Simulation summary

We ran r2SCAN+U on Sr3CoScO6 (R-3c) and found that its conduction-band effective mass is 9.30 m_e.
We ran r2SCAN on NaZrO(PO4) (C2/c) and found that its me* (6° from [001]) is 0.97 m_e, its electron effective mass along b is 2.9 m_e and its effective electron mass at 6° to the a* axis is 4.8 m_e.